Computed values

DFT (r2SCAN) predicts that BaTaAsO6 (P312) has a hole mass (in the ab plane) of 2.9 m_e and a hole mass (along c) of 1.4 m_e.
r²SCAN+rVV10 predicts that GeTeCl (P-1, triclinic) has a field gradient Vzz (Ge) of -5.96 ×10²¹ V/m², a field gradient's asymmetry (Ge) of 0.69, a quadrupole coupling size (Ge) of 28.3 MHz, a highest NQR line (Ge) of 4.52 MHz, a field gradient Vzz (Te) of 53.9 ×10²¹ V/m² and a field gradient's asymmetry (Te) of 0.08.